With r2SCAN+U+rVV10, we obtain for KAgFe2I8 in No. 147 a mean Bader effective charge Q_B of K of 0.90 e, a mean Bader effective charge Q_B of Ag of 0.42 e, a mean Bader effective charge Q_B of Fe of 1.12 e and a mean Bader effective charge Q_B of I of -0.44 e.

Calculations on Ni2PdAl3 in No. 123 with r2SCAN yield a mean Bader effective charge Q_B of Ni of -1.88 e, a mean Bader effective charge Q_B of Pd of -1.72 e and a mean Bader effective charge Q_B of Al of 1.83 e.

With r2SCAN+U, we obtain for AuCrO4 in No. 11 a mean Bader effective charge Q_B of Au of 1.16 e, a mean Bader effective charge Q_B of Cr of 2.15 e and a mean Bader effective charge Q_B of O of -0.83 e.

With r2SCAN, we obtain for Sc3Au4Ge2Si2 in Immm a mean Bader effective charge Q_B of Sc of 1.60 e, a mean Bader effective charge Q_B of Au of -0.96 e, a mean Bader effective charge Q_B of Ge of -0.81 e and a mean Bader effective charge Q_B of Si of 0.32 e.

With r2SCAN+rVV10, we obtain for Tl3InNp2S6 in No. 12 a mean Bader effective charge Q_B of Tl of 0.59 e, a mean Bader effective charge Q_B of In of 1.41 e, a mean Bader effective charge Q_B of Np of 1.88 e and a mean Bader effective charge Q_B of S of -1.16 e.

With r2SCAN, we obtain for Ba5Ga5As in No. 187 a mean Bader effective charge Q_B of Ba of 1.09 e, a mean Bader effective charge Q_B of Ga of -0.70 e and a mean Bader effective charge Q_B of As of -1.93 e.

With r2SCAN+U+rVV10, we obtain for Sr2CaBi2Cu2O8 in Ccc2 a mean Bader effective charge Q_B of Sr of 1.60 e, a mean Bader effective charge Q_B of Ca of 1.57 e, a mean Bader effective charge Q_B of Bi of 1.69 e, a mean Bader effective charge Q_B of Cu of 1.06 e and a mean Bader effective charge Q_B of O of -1.28 e.

Calculations on MgGa5 in No. 8 with r2SCAN yield a mean Bader effective charge Q_B of Mg of 1.53 e and a mean Bader effective charge Q_B of Ga of -0.31 e.

With r2SCAN, we obtain for Sc2MnAg in No. 123 a mean Bader effective charge Q_B of Sc of 1.40 e, a mean Bader effective charge Q_B of Mn of -1.25 e and a mean Bader effective charge Q_B of Ag of -1.54 e.

Calculations on ordered BeTe0.5Se0.5 in No. 122 with r2SCAN yield a mean Bader effective charge Q_B of Be of 1.60 e, a mean Bader effective charge Q_B of Te of -1.53 e and a mean Bader effective charge Q_B of Se of -1.66 e.

Calculations on Sr3Cu3(PO4)4 in No. 15 with r2SCAN+U yield a mean Bader effective charge Q_B of Sr of 1.70 e, a mean Bader effective charge Q_B of Cu of 1.30 e, a mean Bader effective charge Q_B of P of 3.87 e and a mean Bader effective charge Q_B of O of -1.53 e.

Calculations on C13H16N4OS in No. 2 with r2SCAN+rVV10 yield a mean Bader effective charge Q_B of C of 0.22 e, a mean Bader effective charge Q_B of H of 0.11 e, a mean Bader effective charge Q_B of O of -1.21 e, a mean Bader effective charge Q_B of N of -0.84 e and a mean Bader effective charge Q_B of S of -0.03 e.